| Compound | Space group | System | Method | Remark | Result |
|---|---|---|---|---|---|
| Mo | Im-3m | randomly placed Ge atoms on Mo sites, 3.0 per 100 lattice sites | PBEsol | - | typical Ge–Ge nearest-neighbor distance 5.29 Å; typical separation of Ge from its nearest Mo neighbour 2.72 Å; typical Mo–Mo nearest-neighbor distance 2.68 Å |
| Mo at the Σ3(112)[1-10] symmetric tilt GB in fcc Cu | - | areal solute density 1.6 atoms/nm² | PBEsol | the same calculation in r2SCAN missed its lab check | impurity segregation energy at its preferred segregation site, relative to its preferred site in bulk copper (negative if bound) -0.22 eV |